crystal & space group & case & functional & remark & result \\
\hline
gaseous Ta(tBu)Cl4⁻ & - & doublet, anion of: (tert-butyl)tetrachlorotantalum & ωB97X-D3(BJ) & - & lowest Hirshfeld spin population (N$_{α}$ − N$_{β}$) on one Cl atom 0.00; highest Cl Hirshfeld spin population 0.07 \\
gas-phase reaction MoOF4 + Si(OH)3(Si(OH)3) → MoO(Si(OH)3)F3 + SiF(OH)3 & - & second reactant: a molecular model of an oxygen vacancy, which is an Si-Si bond; surface modeled: silica & transition-state theory with Eckart tunneling on PBE0-D3(BJ)//ωB97X-D3(BJ) (ωB97X-V for some structures) & not checked against measurements; another of the model's groups binds in the highest saddle, which may lie too low & base-10 logarithm of the limiting high-pressure rate constant k$_{∞}$ in cm³ molecule⁻¹ s⁻¹ at 100 °C -25.6; base-10 logarithm of the limiting high-pressure rate constant k$_{∞}$ in cm³ molecule⁻¹ s⁻¹ at 200 °C -23.7; base-10 logarithm of the limiting high-pressure rate constant k$_{∞}$ in cm³ molecule⁻¹ s⁻¹ at 300 °C -22.3; base-10 logarithm of the limiting high-pressure rate constant k$_{∞}$ in cm³ molecule⁻¹ s⁻¹ at 400 °C -21.4 \\
polar Pca2₁ ZrO$_{2}$ containing Sc on 6.25% of cation sites together with compensating O-site vacancies on 1.56% of O sites & - & clamped to the polar phase's (111) plane at +3% biaxial strain, in its own lowest orientation, one quasi-random Zr30Sc2O63 cell & DFT-PBEsol & not checked against measurements; the polar phase is strongly distorted; the best-oriented polar phase is strongly distorted & relative energy with respect to the ferroelectric Pca2_1 film 0.0 meV per formula unit \\
ferroelectric o-phase (Pca21) Hf$_{0.5}$Zr$_{0.5}$O$_{2}$ (111) layer between two grounded Ru (0001) contacts & - & 6 cation planes thick, ordered alloy, hcp Ru strained to fit the film, abrupt single-domain model, polarization counted from cubic fluorite, with 1/2 H added for each outermost cation at its top interface, polarized toward the top interface, planes counted from the interface that the polarization points away from & r²SCAN+rVV10 & not checked against measurements & electronic density of states D(E$_{F}$) in cation layer 1 0.089 per eV per cation; electronic density of states D(E$_{F}$) in cation layer 2 0.0052 per eV per cation; electronic density of states D(E$_{F}$) in cation layer 3 0.00026 per eV per cation; electronic density of states D(E$_{F}$) in cation layer 4 0.00019 per eV per cation; electronic density of states D(E$_{F}$) in cation layer 5 0.0046 per eV per cation; electronic density of states D(E$_{F}$) in cation layer 6 0.075 per eV per cation \\
amorphous HfO2 with 6.7 OH per nm² & - & reaction O-H* + Hf(NEtMe)4 → O-Hf(NEtMe)3* + HNEtMe (Hf(NEtMe)4 = tetrakis(ethylmethylamido)hafnium) at a full inhibitor layer of aniline (bound by aniline + OH* → C6H6N* + H2O; 4.2 per nm²), 1.19 nm² cell, gas at 10 Pa & transition-state theory on HSE06-D3(BJ)//r²SCAN+rVV10 & not checked against measurements; a surface atom is drawn up, over an unknown barrier; an unconfirmed saddle; one patch of a glass that a learned potential made; with estimated vibrations & log10 of the backward rate constant (s⁻¹) at 250 °C 0.1; lg of the reactive collision probability at the surface at 250 °C -26.5 \\
amorphous Al2O3 with 7.2 OH per nm² & - & reaction MoCl5 → MoCl4* + Cl* at a full inhibitor layer of 1-octanethiol (bound by OctSH + OH* → C8H17S* + H2O; 4.5 per nm²), 1.11 nm² cell, gas at 10 Pa & transition-state theory on optB88-vdW//r²SCAN+rVV10 & not checked against measurements; from a constrained structure, not a true saddle; one patch of a glass that a learned potential made; the final products' energy is unknown; the slab has a lower form; with estimated vibrations & log10 of the site-normalised net rate (s⁻¹) at 250 °C, parallel reactions not considered -26.2; log10 of the site-normalised net rate (s⁻¹) at 400 °C, parallel reactions not considered -20.9; log10 of the site-normalised net rate (s⁻¹) at 550 °C, parallel reactions not considered -17.5 \\
lone silver adatom on suspended monolayer 1H-WSe$_{2}$ with one W and three of its coordinating Se atoms missing, cut from the upper surface & - & where it lands from above, in a periodic sheet of 77 atoms & HSE06+rVV10 on r²SCAN+rVV10 geometries & - & HOMO energy relative to the vacuum level on the atom's side -5.14 eV; lowest unoccupied eigenvalue aligned to the electrostatic vacuum potential on the atom's side -4.41 eV \\
perovskite SrTiO3 with 5 Ca for Sr in 8 formula units & - & one quasi-random cell, stress-free, space group Pm, pseudocubic axes a ≤ b ≤ c & DFT-PBEsol & not checked against measurements; the perovskite cell's tilts and polarity may come from its cation order; the cell is polar, so this may be a frozen ferroelectric's response; omits the quantum motion that keeps real SrTiO3 non-polar; includes local shifts around the defects & P$_{ionic}$ from formal oxidation states 14.9 μC cm⁻² \\
SiH3(NiPr2) adsorbed on Ge(100)-(2×1), with one H on each dimer atom & - & coverage 0.78 per nm², intact & r²SCAN+rVV10 in VASP & not checked against measurements & adsorption energy (negative if bound) -0.49 eV \\
pre-abstraction complex for Al(CH$_{3}$)$_{2}$Cl + Cl → Al(CH$_{2}$)(CH$_{3}$)Cl + HCl (gas phase) & - & doublet & PBE0-D3(BJ)//ωB97X-D3(BJ) & not checked against measurements & ΔH(298 K) relative to separated reactants -192.6 kJ/mol \\
gas-phase silylation Ni(CH2CHCH2)Cp + SiH4 → Ni(SiH3)Cp + CH3CHCH2 & - & - & r²SCAN-D4//ωB97X-D3(BJ) & not checked against measurements; the saddle lies below the separated products; part of the path wasn't followed, so the barrier may be higher & enthalpy of the singlet transition state relative to the separated reactants at 298 K 60.5 kJ/mol \\
interstitial H at the coincidence interface of Si-terminated CoSi2(111) with two sheets of graphene & - & one solute atom per 1.10 nm², matched at 3:7 surface cells, rotated by 10.9°, graphene strained by 0.1% and 0.1% & r²SCAN+rVV10 & not checked against measurements; an idealized interface, with no sites tried inside the graphene & free-surface segregation energy from an interstitial site in bulk CoSi$_{2}$ (negative if bound), solute on the CoSi$_{2}$ fracture surface -1.39 eV \\
twin boundary on (31$\bar{4}$1) in WC-type TaN & - & - & DFT-r2SCAN & not checked against measurements & work of separation 3.37 J/m^2 \\
ring-opening reaction of cyclo[C(CHC)CCHCHCCH(O)]* to adsorbed CCHCHCC(CHC)CHO over Ru(10$\bar{1}$5) & - & - & harmonic transition-state theory on optB88-vdW//rev-vdW-DF2 & the same calculation in rev-vdW-DF2 missed its lab check on barriers & log10 k$_{fwd}$ (s⁻¹) at 200 °C 2.4; log10 k$_{fwd}$ (s⁻¹) at 300 °C 4.3; log10 k$_{fwd}$ (s⁻¹) at 400 °C 5.7; lg(k$_{rev}$/s⁻¹) at 300 °C -2.3 \\
a-SiCN:H with 39 at.% H (modeled as Si$_{36}$N$_{22}$C$_{28}$H$_{54}$) & - & reaction Si-N + HBr → Si-Br + H-N of one molecule with one Si-N bond, mean over 3 typical bonds & r²SCAN on r²SCAN+rVV10 geometries & barely checked against measurements; the glass is a bond-switching model; probably about 0.2 eV too low, to judge by coupled cluster on molecules; many such bonds gave no path & E$_{TS}$ (vs. free gas + empty glass) 0.82 eV \\
In$_{2}$IrLi & Fm$\bar{3}$m, cubic & r2SCAN structure & DFT-PBEsol & - & v$_{F}$ (Fermi-surface average) 9.36 ×10⁵ m/s \\
wz-Al$_{0.67}$Sc$_{0.33}$N with a cation-site Y concentration of 8.33% & - & (0001) film at +1% biaxial strain, one quasi-random Al28Sc16Y4N48 cell & DFT-PBEsol & not checked against measurements & ε$_{⊥}$(0) relative to c at fixed strain 10.77; static dielectric constant parallel to c at constant strain, ε$_{∥}$^S 16.20 \\
titanium trialuminide & I4/mmm, tetragonal & aluminum vacancy diffusion, self-diffusion, rich limits set by the pure elements or spontaneous vacancies, ignoring other compounds & PBEsol on r²SCAN geometries & the same calculation in r2SCAN missed its lab check; an upper bound; diffusion in real samples may be far faster & activation energy for diffusion including vacancy formation in the titanium-rich limit 2.75 eV; activation energy for diffusion including vacancy formation in the aluminum-rich limit 3.29 eV \\
InGaZnO$_{4}$ (amorphous, quench rate = 3 K/ps) & - & O atom (neighbours Zn at 2.00 Å (which has 4 O), In at 2.24 Å (6 O), In at 2.25 Å (6 O), In at 2.26 Å (6 O); 2.58 Å from the defect) at interstitial H (charge 0; as H on metal; nearest metals Zn at 1.8 Å, Zn at 1.9 Å, In at 2.5 Å, Ga at 2.8 Å and Zn at 3.4 Å) & HSE06 on r²SCAN geometries & a learned potential made the glass; the structure isn't a minimum in HSE06; this form is never the stable one in HSE06 & ¹⁷O isotropic hyperfine coupling constant -20.6 MHz; ¹⁷O hyperfine principal value (smallest in magnitude) -4.3 MHz; ¹⁷O hyperfine tensor eigenvalue of second-largest magnitude -4.7 MHz; ¹⁷O hyperfine coupling A$_{zz}$ (largest-magnitude principal value) -52.7 MHz \\
amorphous SiBCN with 8% H (modelled as Si28B24N54C8H10) & - & reaction Si-N + H2O → Si-OH + H-N of one molecule with one Si-N bond, mean over 3 typical bonds & PBE0-D3(BJ) on r²SCAN+rVV10 geometries & barely checked against measurements; the glass is a bond-switching model; this glass's gap and easiest reactions may be those of defects; probably about 0.2 eV too low, to judge by coupled cluster on molecules; many such bonds gave no path; at some sites the attacked bond doesn't fully break & E$_{TS}$ (vs. free gas + empty glass) 1.99 eV \\
α-cristobalite SiO$_{2}$(101) featuring 4.9 non-geminal silanols per nm², after F-for-OH exchange of 1.2 per nm² & - & 1.63 nm² cell & r²SCAN+rVV10 & - & highest occupied state of the slab relative to the vacuum level -8.35 eV; CBM of the slab vs. vacuum -1.64 eV \\
interstitial-type O defect near the boundary of non-crystalline HfO$_{2}$ on non-crystalline In$_{3}$GaZn$_{2}$O$_{8}$ & - & 5.9 Å into the amorphous HfO2 from interface 1, bonded to 2 Hf + 1 O at charge +2, bonded to 3 Hf at charge -2 & DFT-HSE06 & one site in one model; the glass itself may hold the carrier; includes a wider rearrangement of the stack; the defect moves or rebonds away from this site; not converged with the cell's size; this method missed its lab check & (+2/0) charge transition level above the VBM of amorphous In$_{3}$GaZn$_{2}$O$_{8}$ 0.27 eV; (+2/0) charge transition level below the CBM of amorphous In$_{3}$GaZn$_{2}$O$_{8}$ 1.99 eV; (+2/0) charge transition level above the VBM of amorphous HfO$_{2}$ 0.75 eV; (+2/0) charge transition level below the CBM of amorphous HfO$_{2}$ 4.81 eV; (0/-2) charge transition level above the VBM of amorphous In$_{3}$GaZn$_{2}$O$_{8}$ 1.47 eV; (0/-2) charge transition level below the CBM of amorphous In$_{3}$GaZn$_{2}$O$_{8}$ 0.79 eV \\
the reaction Mo(N(CH3)2)4* → Mo(CH3NCH2)(N(CH3)2)3* + H* on Mo(110) precovered with 1.7 N(CH3)2 per nm² & - & 1.75 nm² cell & rev-vdW-DF2 & this method missed its lab check on clean surfaces' barriers & forward barrier E$_{a}$,fwd, referenced to the adsorbed reactant 0.40 eV; transition-state energy relative to the gas-phase reactant -3.23 eV; transition-state destabilisation relative to the clean surface, both energies referenced to the gas (positive = less stable) 0.39 eV \\
one sodium atom on free-standing graphene with a six-atom hole (one ring) whose 6 rim atoms each carry one fluorine atom & - & where it lands & r²SCAN+rVV10 & - & net Bader charge of Na 0.92 e; Hirshfeld moment on Na 0.00 μ_B; net spin magnetization 0 μ_B; shortest Na–F distance d$_{min}$ 2.06 angstrom \\